formula	space group	theory	remark	enthalpy of formation [eV per atom]
Sr$_{2}$NaSiI	No. 99	r2SCAN+D3(BJ)	doubtful: it includes the strain energy of another functional's geometry	-0.72
Li4Br3Cl	Pm-3m	PBEsol	-	-1.71